Computed values

Task: estimate the HSE06 hybrid DFT result for a (10-10)-oriented surface of Mg3Y3Pd2Au (P-62m, #189) (film 6.4 angstroms in thickness).
Answer: computed band-gap energy 0.00 eV

Q: What does r2SCAN meta-GGA give for NaCaTlSn (F-43m, #216)?
A: The computed band-gap energy is 0.23 eV.

Q: What does DFT (PBEsol) give for Mo4Pd5Pt3 (C2, #5)?
A: The computed band-gap energy is 0.00 eV.

Q: What does DFT-LDA give for a (110)-oriented surface of Ni2CuAl3 (P4/mmm, #123) (film 8.2 angstroms in thickness)?
A: The computed band-gap energy is 0.00 eV.

Q: What does r2SCAN meta-GGA give for a (10-10)-oriented surface of Cu2FeAlO4 (P-3m1, #164) (film 9.8 angstroms in thickness)?
A: The computed band-gap energy is 0.23 eV.

Q: What does HSE06 hybrid DFT give for a (11-20)-oriented surface of HgZn3S3Se (R3m, #160) (film 5.9 angstroms in thickness)?
A: The computed band-gap energy is 2.73 eV.

Task: estimate the HISS result for a (100)-oriented surface of ordered Ge0.25Si0.75 (Pmmn, #59) (9.7-Å-thick slab passivated with hydrogen).
Answer: computed band-gap energy 1.99 eV

Q: What does PBEsol+DMFT give for RuCo2NiRh2Al6 (Pmm2, #25)?
A: The computed band-gap energy is 0.00 eV.

Task: estimate the optB86b-vdW result for a sheet of NiSe (R-3m) (4 layers).
Answer: computed band-gap energy 0.00 eV

Task: estimate the HSE06 hybrid DFT result for a (010)-oriented surface of SrW2O6 (C2/m, #12) (film 17.6 angstroms in thickness).
Answer: computed band-gap energy 2.60 eV

Task: estimate the r2SCAN meta-GGA result for LuCuIn (P-62m, #189).
Answer: computed band-gap energy 0.00 eV

Task: estimate the HSE06 hybrid DFT result for a sheet of Tl5InS4 (C2/m) (2 layers).
Answer: computed band-gap energy 1.18 eV